[r2SCAN meta-GGA] Pd₇AuSb₂ in I4/mmm, tetragonal: Drude plasma energy ħΩ_p = 5.15 eV, Fermi-surface rms average of v_F = 7.06 ×10⁵ m/s, λ × ρ_0 = 14.3 ×10⁻¹⁶ Ω m², smallest intraband plasma frequency = 4.79 eV, largest principal plasma frequency = 5.80 eV, ρλ product along the best axis = 11.9 ×10⁻¹⁶ Ω m²
[r2SCAN meta-GGA] Ba₆MgAg₅ in Cmmm, orthorhombic: Drude plasma energy ħΩ_p = 3.38 eV, Fermi-surface rms average of v_F = 3.85 ×10⁵ m/s, λ × ρ_0 = 18.0 ×10⁻¹⁶ Ω m², smallest intraband plasma frequency = 3.15 eV, largest principal plasma frequency = 3.70 eV, ρλ product along the best axis = 15.7 ×10⁻¹⁶ Ω m²
[r2SCAN meta-GGA] LiPrSn₂ in Cmcm, orthorhombic: Drude plasma energy ħΩ_p = 3.27 eV, Fermi-surface rms average of v_F = 6.37 ×10⁵ m/s, λ × ρ_0 = 32.3 ×10⁻¹⁶ Ω m², smallest intraband plasma frequency = 1.90 eV, largest principal plasma frequency = 3.84 eV, ρλ product along the best axis = 25.3 ×10⁻¹⁶ Ω m²
[r2SCAN meta-GGA] YWC₂ in Pnma, orthorhombic: Drude plasma energy ħΩ_p = 3.21 eV, Fermi-surface rms average of v_F = 4.29 ×10⁵ m/s, λ × ρ_0 = 22.0 ×10⁻¹⁶ Ω m², smallest intraband plasma frequency = 2.39 eV, largest principal plasma frequency = 3.78 eV, ρλ product along the best axis = 17.1 ×10⁻¹⁶ Ω m²
[r2SCAN meta-GGA] Ca2Rh3IrGe4 in P-4m2: Drude plasma energy ħΩ_p = 4.20 eV, Fermi-surface rms average of v_F = 6.77 ×10⁵ m/s, λ × ρ_0 = 19.9 ×10⁻¹⁶ Ω m², smallest intraband plasma frequency = 3.65 eV, largest principal plasma frequency = 5.12 eV, ρλ product along the best axis = 15.7 ×10⁻¹⁶ Ω m²
[r2SCAN meta-GGA] MgRh₂Al₂ in P4/mbm, tetragonal: Drude plasma energy ħΩ_p = 5.29 eV, Fermi-surface rms average of v_F = 7.43 ×10⁵ m/s, λ × ρ_0 = 13.5 ×10⁻¹⁶ Ω m², smallest intraband plasma frequency = 4.38 eV, largest principal plasma frequency = 5.70 eV, ρλ product along the best axis = 12.2 ×10⁻¹⁶ Ω m²
[r2SCAN meta-GGA] Y₄PdS₃ in Cmmm, orthorhombic: Drude plasma energy ħΩ_p = 3.07 eV, Fermi-surface rms average of v_F = 4.35 ×10⁵ m/s, λ × ρ_0 = 23.9 ×10⁻¹⁶ Ω m², smallest intraband plasma frequency = 2.83 eV, largest principal plasma frequency = 3.48 eV, ρλ product along the best axis = 19.6 ×10⁻¹⁶ Ω m²
[r2SCAN meta-GGA] BiSc₂MoO₈ in Cmmm, orthorhombic: Drude plasma energy ħΩ_p = 2.76 eV, Fermi-surface rms average of v_F = 4.94 ×10⁵ m/s, λ × ρ_0 = 36.4 ×10⁻¹⁶ Ω m², smallest intraband plasma frequency = 0.12 eV, largest principal plasma frequency = 3.99 eV, ρλ product along the best axis = 19.0 ×10⁻¹⁶ Ω m²
[r2SCAN meta-GGA] MgGa2Sn2 in P4/mbm: Drude plasma energy ħΩ_p = 7.34 eV, Fermi-surface rms average of v_F = 10.6 ×10⁵ m/s, λ × ρ_0 = 10.3 ×10⁻¹⁶ Ω m², smallest intraband plasma frequency = 6.76 eV, largest principal plasma frequency = 8.37 eV, ρλ product along the best axis = 8.13 ×10⁻¹⁶ Ω m²
[r2SCAN meta-GGA] Ca₅MgAg₆ in Immm, orthorhombic: Drude plasma energy ħΩ_p = 4.67 eV, Fermi-surface rms average of v_F = 5.85 ×10⁵ m/s, λ × ρ_0 = 15.1 ×10⁻¹⁶ Ω m², smallest intraband plasma frequency = 4.17 eV, largest principal plasma frequency = 5.23 eV, ρλ product along the best axis = 12.7 ×10⁻¹⁶ Ω m²
[r2SCAN meta-GGA] LaRhCu2 in Pmmn: Drude plasma energy ħΩ_p = 4.06 eV, Fermi-surface rms average of v_F = 5.10 ×10⁵ m/s, λ × ρ_0 = 16.1 ×10⁻¹⁶ Ω m², smallest intraband plasma frequency = 3.99 eV, largest principal plasma frequency = 4.11 eV, ρλ product along the best axis = 15.8 ×10⁻¹⁶ Ω m²
[r2SCAN meta-GGA] La₂Pt₄Si₃Sb in P4̄m2, tetragonal: Drude plasma energy ħΩ_p = 4.40 eV, Fermi-surface rms average of v_F = 5.25 ×10⁵ m/s, λ × ρ_0 = 14.3 ×10⁻¹⁶ Ω m², smallest intraband plasma frequency = 3.06 eV, largest principal plasma frequency = 4.93 eV, ρλ product along the best axis = 12.0 ×10⁻¹⁶ Ω m²
[r2SCAN meta-GGA] Pd₃Si in I4̄, tetragonal: Drude plasma energy ħΩ_p = 3.66 eV, Fermi-surface rms average of v_F = 4.18 ×10⁵ m/s, λ × ρ_0 = 16.6 ×10⁻¹⁶ Ω m², smallest intraband plasma frequency = 3.53 eV, largest principal plasma frequency = 3.91 eV, ρλ product along the best axis = 14.6 ×10⁻¹⁶ Ω m²
[r2SCAN meta-GGA] NiPdIn₂ in Fm3̄m, cubic: Drude plasma energy ħΩ_p = 7.33 eV, Fermi-surface rms average of v_F = 9.53 ×10⁵ m/s, λ × ρ_0 = 8.76 ×10⁻¹⁶ Ω m²
[r2SCAN meta-GGA] ScTi₅Ir₆ in Immm, orthorhombic: Drude plasma energy ħΩ_p = 4.04 eV, Fermi-surface rms average of v_F = 3.31 ×10⁵ m/s, λ × ρ_0 = 11.8 ×10⁻¹⁶ Ω m², smallest intraband plasma frequency = 3.70 eV, largest principal plasma frequency = 4.63 eV, ρλ product along the best axis = 7.80 ×10⁻¹⁶ Ω m²
[r2SCAN meta-GGA] ScHfIn₆ in P4/mmm, tetragonal: Drude plasma energy ħΩ_p = 5.21 eV, Fermi-surface rms average of v_F = 8.24 ×10⁵ m/s, λ × ρ_0 = 16.4 ×10⁻¹⁶ Ω m², smallest intraband plasma frequency = 5.14 eV, largest principal plasma frequency = 5.34 eV, ρλ product along the best axis = 15.8 ×10⁻¹⁶ Ω m²
[r2SCAN+rVV10] Ba₄IrSe in C2/m, monoclinic: Drude plasma energy ħΩ_p = 1.67 eV, Fermi-surface rms average of v_F = 3.19 ×10⁵ m/s, λ × ρ_0 = 58.6 ×10⁻¹⁶ Ω m², smallest intraband plasma frequency = 1.17 eV, largest principal plasma frequency = 1.91 eV, ρλ product along the best axis = 45.2 ×10⁻¹⁶ Ω m²
[r2SCAN meta-GGA] Gd₃Mg₃CuAl₂ in P6̄2m, hexagonal: Drude plasma energy ħΩ_p = 2.21 eV, Fermi-surface rms average of v_F = 3.26 ×10⁵ m/s, λ × ρ_0 = 37.7 ×10⁻¹⁶ Ω m², smallest intraband plasma frequency = 1.40 eV, largest principal plasma frequency = 3.28 eV, ρλ product along the best axis = 18.7 ×10⁻¹⁶ Ω m²
[r2SCAN meta-GGA] Ca₃Au₃Ga in C2/m, monoclinic: Drude plasma energy ħΩ_p = 3.43 eV, Fermi-surface rms average of v_F = 4.47 ×10⁵ m/s, λ × ρ_0 = 20.6 ×10⁻¹⁶ Ω m², smallest intraband plasma frequency = 2.32 eV, largest principal plasma frequency = 4.07 eV, ρλ product along the best axis = 14.5 ×10⁻¹⁶ Ω m²
[r2SCAN meta-GGA] L12 Ag₃In: Drude plasma energy ħΩ_p = 8.56 eV, Fermi-surface rms average of v_F = 13.4 ×10⁵ m/s, λ × ρ_0 = 9.29 ×10⁻¹⁶ Ω m²
[r2SCAN meta-GGA] Ba₂Rh₃AuSn₄ in P4̄m2, tetragonal: Drude plasma energy ħΩ_p = 3.80 eV, Fermi-surface rms average of v_F = 4.59 ×10⁵ m/s, λ × ρ_0 = 16.5 ×10⁻¹⁶ Ω m², smallest intraband plasma frequency = 2.13 eV, largest principal plasma frequency = 4.41 eV, ρλ product along the best axis = 12.4 ×10⁻¹⁶ Ω m²
[r2SCAN meta-GGA] Ca₅Si₃ in I4/mcm, tetragonal: Drude plasma energy ħΩ_p = 0.83 eV, Fermi-surface rms average of v_F = 1.78 ×10⁵ m/s, λ × ρ_0 = 159 ×10⁻¹⁶ Ω m², smallest intraband plasma frequency = 0.75 eV, largest principal plasma frequency = 0.87 eV, ρλ product along the best axis = 158 ×10⁻¹⁶ Ω m²
[r2SCAN meta-GGA] Zr₅Ru₄Ir in P4/mmm, tetragonal: Drude plasma energy ħΩ_p = 4.22 eV, Fermi-surface rms average of v_F = 5.70 ×10⁵ m/s, λ × ρ_0 = 17.0 ×10⁻¹⁶ Ω m², smallest intraband plasma frequency = 3.82 eV, largest principal plasma frequency = 4.41 eV, ρλ product along the best axis = 15.5 ×10⁻¹⁶ Ω m²
[r2SCAN+rVV10] RhGeSe₄ in C2/m, monoclinic: Drude plasma energy ħΩ_p = 3.00 eV, Fermi-surface rms average of v_F = 3.99 ×10⁵ m/s, λ × ρ_0 = 23.9 ×10⁻¹⁶ Ω m², smallest intraband plasma frequency = 1.87 eV, largest principal plasma frequency = 3.59 eV, ρλ product along the best axis = 16.5 ×10⁻¹⁶ Ω m²
[r2SCAN+rVV10] NpSbTe in P4/nmm, tetragonal: Drude plasma energy ħΩ_p = 1.88 eV, Fermi-surface rms average of v_F = 4.60 ×10⁵ m/s, λ × ρ_0 = 77.4 ×10⁻¹⁶ Ω m², smallest intraband plasma frequency = 0.81 eV, largest principal plasma frequency = 2.23 eV, ρλ product along the best axis = 59.6 ×10⁻¹⁶ Ω m²
[r2SCAN meta-GGA] Y₂Ni in Pnma, orthorhombic: Drude plasma energy ħΩ_p = 2.53 eV, Fermi-surface rms average of v_F = 2.33 ×10⁵ m/s, λ × ρ_0 = 19.7 ×10⁻¹⁶ Ω m², smallest intraband plasma frequency = 1.84 eV, largest principal plasma frequency = 3.25 eV, ρλ product along the best axis = 12.6 ×10⁻¹⁶ Ω m²
[r2SCAN+U] MgW₄O₁₂ in P1, triclinic: Drude plasma energy ħΩ_p = 2.54 eV, Fermi-surface rms average of v_F = 5.88 ×10⁵ m/s, λ × ρ_0 = 45.6 ×10⁻¹⁶ Ω m², smallest intraband plasma frequency = 1.93 eV, largest principal plasma frequency = 2.86 eV, ρλ product along the best axis = 36.8 ×10⁻¹⁶ Ω m²
[r2SCAN meta-GGA] YAg₆O₈Cl in Fm3̄m, cubic: Drude plasma energy ħΩ_p = 2.22 eV, Fermi-surface rms average of v_F = 2.18 ×10⁵ m/s, λ × ρ_0 = 22.9 ×10⁻¹⁶ Ω m²
[r2SCAN meta-GGA] Zn₂Ga₅ in C2/c, monoclinic: Drude plasma energy ħΩ_p = 8.99 eV, Fermi-surface rms average of v_F = 13.0 ×10⁵ m/s, λ × ρ_0 = 8.41 ×10⁻¹⁶ Ω m², smallest intraband plasma frequency = 7.66 eV, largest principal plasma frequency = 9.78 eV, ρλ product along the best axis = 7.16 ×10⁻¹⁶ Ω m²
[r2SCAN+rVV10] Ba₂MnPuSe₅ in Cmc2₁, orthorhombic: Drude plasma energy ħΩ_p = 0.49 eV, Fermi-surface rms average of v_F = 1.12 ×10⁵ m/s, λ × ρ_0 = 317 ×10⁻¹⁶ Ω m², smallest intraband plasma frequency = 0.13 eV, largest principal plasma frequency = 0.59 eV, ρλ product along the best axis = 189 ×10⁻¹⁶ Ω m²
[r2SCAN meta-GGA] Co₂WAl in P4/mmm, tetragonal: Drude plasma energy ħΩ_p = 4.58 eV, Fermi-surface rms average of v_F = 5.76 ×10⁵ m/s, λ × ρ_0 = 14.6 ×10⁻¹⁶ Ω m², smallest intraband plasma frequency = 3.87 eV, largest principal plasma frequency = 4.89 eV, ρλ product along the best axis = 13.1 ×10⁻¹⁶ Ω m²
[r2SCAN meta-GGA] Ba2CuTaS5 in Cmc21: Drude plasma energy ħΩ_p = 0.55 eV, Fermi-surface rms average of v_F = 1.73 ×10⁵ m/s, λ × ρ_0 = 302 ×10⁻¹⁶ Ω m², smallest intraband plasma frequency = 0.32 eV, largest principal plasma frequency = 0.82 eV, ρλ product along the best axis = 156 ×10⁻¹⁶ Ω m²